Calculated properties

Crystal, System, Theory, Remark, "Infrared intensity (per cell, field normal to the surface) [km/mol]"
α-cristobalite SiO2(101) surface with 4.9 single silanol groups per nm², "band of the symmetric Si-C stretch of CH3 bonded to Si (mixed with the symmetric Si-O stretch of O bonded to two Si; one mode per cell) at the reacting site before the step O-SiMe3* + Si2Cl6 → O-Si(SiCl3)Cl2* + SiMe3Cl (earlier: SiMe3(NMe2) binds at O-H and loses NMe2 as HNMe2; SiCl3 = trichlorosilyl), 1.6 nm² cell", rev-vdW-DF2, "not checked against measurements; less sure, as it couples to atoms that were held", 4.5